Task: estimate the DFT (r2SCAN) result for TaSe4 (P4/mcc, No. 124).
Answer: mass density 7.20 g/cm^3, energy above the lowest-energy combination of other phases 46 meV/atom, energy of cohesion 4.17 eV atom⁻¹ and density of states at the Fermi energy 0.24 per eV per atom

Q: What does DFT (r2SCAN) give for LuTa3O9 (Pnma, No. 62)?
A: The mass density is 9.61 g/cm^3, the energy above the lowest-energy combination of other phases is 21 meV/atom and the energy of cohesion is 7.41 eV atom⁻¹.

Task: estimate the r2SCAN+rVV10 result for Bi3O2Se3 (I4/mmm).
Answer: mass density 8.24 g/cm^3, energy above the lowest-energy combination of other phases 39 meV/atom and energy of cohesion 3.48 eV atom⁻¹

Q: What does DFT (r2SCAN) give for BaPdGa (P2_13, No. 198)?
A: The mass density is 6.36 g/cm^3, the energy above the lowest-energy combination of other phases is -33 meV/atom, the energy of cohesion is 3.70 eV atom⁻¹ and the density of states at the Fermi energy is 0.64 per eV per atom.

When ZrB (Fm-3m) is measured, the density is 6.5 g/cm³ (NaCl type).
Q: What does DFT (r2SCAN) give for rock-salt ZrB (Fm-3m, No. 225)?
A: The mass density is 5.72 g/cm^3, the energy above the lowest-energy combination of other phases is 360 meV/atom, the energy of cohesion is 6.38 eV atom⁻¹ and the density of states at the Fermi energy is 0.55 per eV per atom.

Q: What does DFT (r2SCAN) give for HfMoN2 (Pmmn, No. 59)?
A: The mass density is 11.73 g/cm^3, the energy above the lowest-energy combination of other phases is 96 meV/atom, the energy of cohesion is 6.57 eV atom⁻¹ and the density of states at the Fermi energy is 0.13 per eV per atom.

Task: estimate the DFT (r2SCAN) result for K2MgCl4 (I4/mmm).
Answer: mass density 2.13 g/cm^3, energy above the lowest-energy combination of other phases 10 meV/atom and energy of cohesion 3.45 eV atom⁻¹

Task: estimate the DFT (r2SCAN) result for Ba3(BO3)2 (R-3c, No. 167).
Answer: mass density 4.98 g/cm^3, energy above the lowest-energy combination of other phases 7 meV/atom and energy of cohesion 6.25 eV atom⁻¹

Task: estimate the DFT (r2SCAN) result for ZrIrSn (P-62m, No. 189).
Answer: mass density 11.54 g/cm^3, energy above the lowest-energy combination of other phases 18 meV/atom, energy of cohesion 6.14 eV atom⁻¹ and density of states at the Fermi energy 0.15 per eV per atom

Q: What does DFT (r2SCAN) give for Nb12Ga3Sb (Pmmm, No. 47)?
A: The mass density is 8.55 g/cm^3, the energy above the lowest-energy combination of other phases is 44 meV/atom, the energy of cohesion is 5.75 eV atom⁻¹ and the density of states at the Fermi energy is 1.30 per eV per atom.

Q: What does DFT (r2SCAN) give for corundum-type Mg4Ta2O9 (P-3c1)?
A: The mass density is 6.20 g/cm^3, the energy above the lowest-energy combination of other phases is -24 meV/atom and the energy of cohesion is 6.32 eV atom⁻¹.

In experiments on AlAs (F-43m), the density is 3.76 g/cm³ (zincblende, calculated from lattice parameter) and the cohesive energy is 178 kcal/mol.
Task: estimate the r2SCAN+rVV10 result for AlAs.
Answer: mass density 3.73 g/cm^3 and energy of cohesion 4.01 eV atom⁻¹

Q: What does DFT (r2SCAN) give for Li2TaO3 (Immm, No. 71)?
A: The mass density is 7.38 g/cm^3, the energy above the lowest-energy combination of other phases is 100 meV/atom, the energy of cohesion is 5.84 eV atom⁻¹ and the density of states at the Fermi energy is 0.18 per eV per atom.

Q: What does DFT (r2SCAN) give for AgIr7N16 (P1, No. 1)?
A: The mass density is 12.40 g/cm^3, the energy above the lowest-energy combination of other phases is 448 meV/atom, the energy of cohesion is 4.95 eV atom⁻¹ and the density of states at the Fermi energy is 0.20 per eV per atom.

Task: estimate the DFT (r2SCAN) result for Lu2Te4O11 (C2/c, No. 15).
Answer: mass density 7.16 g/cm^3, energy above the lowest-energy combination of other phases -6 meV/atom and energy of cohesion 4.85 eV atom⁻¹

Q: What does r2SCANh give for RbNdS2 (R-3m, No. 166)?
A: The mass density is 4.14 g/cm^3 and the energy above the lowest-energy combination of other phases is -174 meV/atom.